{"compound": "LaSbO3", "space_group": "R3m", "method": "r2SCAN shifted to the HSE06 gap", "refractive index for 589 nm light polarised normal to the c axis": 1.95, "nc(589 nm)": 1.90}
{"compound": "Bi3InBa3", "space_group": "P6_3/m", "method": "r2SCAN shifted to the HSE06 gap with spin–orbit coupling", "refractive index for 589 nm light polarised normal to the c axis": 3.55, "nc(589 nm)": 2.94}
{"compound": "C4H10N4Na2O7", "space_group": "P-1", "method": "r2SCAN+rVV10 shifted to the HSE06 gap", "n at 589 nm along the indicatrix axis 7° from the crystallographic c axis": 1.57, "refractive index at 589 nm in a direction 44° from the b axis": 1.61, "principal refractive index at 589 nm (38° from a)": 1.86}
{"compound": "K2CsSbF6", "space_group": "R3", "method": "r2SCAN shifted to the HSE06 gap", "refractive index for 589 nm light polarised normal to the c axis": 1.55, "nc(589 nm)": 1.52}
{"compound": "C14H9LaN2O10", "space_group": "P-1", "method": "r2SCAN+rVV10 shifted to the HSE06 gap", "principal refractive index at 589 nm (25° from a)": 1.58, "refractive index at 589 nm in a direction 19° from the b axis": 2.01, "n at 589 nm along the indicatrix axis 33° from the crystallographic c axis": 2.15}
{"compound": "TaFeLaCaO6", "space_group": "Pc", "method": "r2SCAN+U shifted to the HSE06 gap", "n at 589 nm along the indicatrix axis 23° from the crystallographic c axis": 2.15, "principal refractive index at 589 nm (12° from a)": 2.19, "refractive index n along [010] at λ = 589 nm": 2.19}
{"compound": "Cu3KF8", "space_group": "C2/m", "method": "r2SCAN shifted to the HSE06 gap", "principal refractive index at 589 nm (38° from a)": 1.74, "refractive index n along [010] at λ = 589 nm": 1.90, "n at 589 nm along the indicatrix axis 44° from the crystallographic c axis": 2.14}
{"compound": "CrLiNa2Br6", "space_group": "R3", "method": "r2SCAN+U+rVV10 shifted to the HSE06 gap", "refractive index for 589 nm light polarised normal to the c axis": 1.93, "nc(589 nm)": 1.91}
{"compound": "Li4CrNbO6", "space_group": "C2", "method": "r2SCAN+U shifted to the HSE06 gap", "refractive index at 589 nm normal to the ab plane": 1.98, "refractive index n along [010] at λ = 589 nm": 2.08, "na(589 nm)": 2.10}
{"compound": "PaNbVO6", "space_group": "P-31c", "method": "r2SCAN+U shifted to the HSE06 gap", "refractive index for 589 nm light polarised normal to the c axis": 3.12, "nc(589 nm)": 3.20}
{"compound": "CaAuScTe3", "space_group": "P21/m", "method": "r2SCAN shifted to the HSE06 gap with spin–orbit coupling", "refractive index n along [010] at λ = 589 nm": 3.82, "principal refractive index at 589 nm (45° from a)": 3.98, "n at 589 nm along the indicatrix axis 31° from the crystallographic c axis": 4.15}
{"compound": "FeAgGe2O6", "space_group": "C2/c", "method": "r2SCAN+U shifted to the HSE06 gap", "nc(589 nm)": 1.95, "refractive index n along [010] at λ = 589 nm": 1.99, "refractive index at 589 nm normal to the bc plane": 2.01}
{"compound": "PbTl2I2Cl2", "space_group": "I4/mmm", "method": "r2SCAN shifted to the HSE06 gap with spin–orbit coupling", "refractive index for 589 nm light polarised normal to the c axis": 2.54, "nc(589 nm)": 2.94}
{"compound": "VKRbCl6", "space_group": "C2", "method": "r2SCAN+U+rVV10 shifted to the HSE06 gap", "principal refractive index at 589 nm (15° from a)": 1.81, "refractive index n along [010] at λ = 589 nm": 1.85, "n at 589 nm along the indicatrix axis 15° from the crystallographic c axis": 1.87}
{"compound": "C6H18FeHgN4S5Sb2", "space_group": "P-1", "method": "r2SCAN+rVV10 shifted to the HSE06 gap", "principal refractive index at 589 nm (61° from a)": 2.11, "n at 589 nm along the indicatrix axis 26° from the crystallographic c axis": 2.15, "principal refractive index at 589 nm (42° from a)": 2.31}
{"compound": "Ti6Ca2O11N2", "space_group": "Cm", "method": "r2SCAN shifted to the HSE06 gap", "principal refractive index at 589 nm (3° from a)": 2.22, "refractive index n along [010] at λ = 589 nm": 2.30, "refractive index approximately perpendicular to (001) at a wavelength of 589 nm": 2.42}
{"compound": "CrSr3O5", "space_group": "I4/mcm", "method": "r2SCAN+U shifted to the HSE06 gap", "refractive index for 589 nm light polarised normal to the c axis": 1.93, "nc(589 nm)": 2.00}
{"compound": "V4O7F5", "space_group": "P1", "method": "r2SCAN+U shifted to the HSE06 gap", "principal refractive index at 589 nm (43° from a)": 1.75, "n at 589 nm along the indicatrix axis 32° from the crystallographic c axis": 2.27, "refractive index at 589 nm in a direction 52° from the b axis": 2.49}
{"compound": "SbAsTe3", "space_group": "C2/m", "method": "r2SCAN shifted to the HSE06 gap with spin–orbit coupling", "refractive index n along [010] at λ = 589 nm": 4.03, "refractive index approximately perpendicular to (001) at a wavelength of 589 nm": 5.06, "principal refractive index at 589 nm (3° from a)": 5.67}
{"compound": "ZrAc2N2S2", "space_group": "I4/mmm", "method": "r2SCAN shifted to the HSE06 gap", "refractive index for 589 nm light polarised normal to the c axis": 2.87, "nc(589 nm)": 2.79}
{"compound": "C13H14Cl2CoN2", "space_group": "Imm2", "method": "r2SCAN+rVV10 shifted to the HSE06 gap", "na(589 nm)": 1.87, "refractive index n along [010] at λ = 589 nm": 1.89, "nc(589 nm)": 1.74}
{"compound": "BiCsSiS4", "space_group": "P2_1/c", "method": "r2SCAN shifted to the HSE06 gap with spin–orbit coupling", "index of refraction at 589 nm approximately perpendicular to the bc-plane": 2.60, "refractive index n along [010] at λ = 589 nm": 2.70, "n at 589 nm along the indicatrix axis 8° from the crystallographic c axis": 2.82}
{"compound": "V4MnK2O12", "space_group": "P2_1/c", "method": "r2SCAN+U shifted to the HSE06 gap", "nc(589 nm)": 2.00, "refractive index n along [010] at λ = 589 nm": 2.06, "refractive index at 589 nm normal to the bc plane": 2.10, "lab value": "refractive index = 1.96 (ronneburgite, single crystal, at 589 nm, middle principal value)"}
{"compound": "MoPbCsF6", "space_group": "Imma", "method": "r2SCAN+U shifted to the HSE06 gap", "na(589 nm)": 1.66, "refractive index n along [010] at λ = 589 nm": 1.69, "nc(589 nm)": 1.68}
{"compound": "Na2Mg(SO3)2·2H2O", "space_group": "P-1", "method": "r2SCAN+rVV10 shifted to the HSE06 gap", "refractive index at 589 nm in a direction 38° from the b axis": 1.54, "principal refractive index at 589 nm (12° from a)": 1.61, "n at 589 nm along the indicatrix axis 21° from the crystallographic c axis": 1.64}
{"compound": "Fe2RhCl8", "space_group": "Cm", "method": "r2SCAN+U+rVV10 shifted to the HSE06 gap", "refractive index at 589 nm in a direction 8° from the b axis": 2.22, "principal refractive index at 589 nm (13° from a)": 2.38, "n at 589 nm along the indicatrix axis 12° from the crystallographic c axis": 2.73}
{"compound": "CaNiC2O6", "space_group": "R-3", "method": "r2SCAN+U shifted to the HSE06 gap", "refractive index for 589 nm light polarised normal to the c axis": 1.80, "nc(589 nm)": 1.59}
{"compound": "SnCdRb2Te4", "space_group": "I-42m", "method": "r2SCAN+rVV10 shifted to the HSE06 gap", "refractive index for 589 nm light polarised normal to the c axis": 2.90, "nc(589 nm)": 3.31}
{"compound": "CaYV2O6", "space_group": "P21", "method": "r2SCAN+U shifted to the HSE06 gap", "nc(589 nm)": 2.34, "refractive index n along [010] at λ = 589 nm": 4.49, "refractive index at 589 nm normal to the bc plane": 4.47}
{"compound": "Sr2(Cl2)(SeO4)2", "space_group": "C2/m", "method": "r2SCAN shifted to the HSE06 gap", "refractive index n along [010] at λ = 589 nm": 1.57, "refractive index at 589 nm normal to the bc plane": 1.60, "nc(589 nm)": 1.69}
{"compound": "Cr2HgSe3S", "space_group": "Imm2", "method": "r2SCAN shifted to the HSE06 gap", "na(589 nm)": 3.94, "refractive index n along [010] at λ = 589 nm": 3.84, "nc(589 nm)": 3.97}
{"compound": "ordered Cs0.5Li0.5InBr4", "space_group": "R32", "method": "r2SCAN+rVV10 shifted to the HSE06 gap", "refractive index for 589 nm light polarised normal to the c axis": 1.90, "nc(589 nm)": 1.86}